First-principles data

1. scheelite-type NaReO₄ (001), film thickness 8.7 Å: DFT-PBEsol ionization potential (IP) 8.05 eV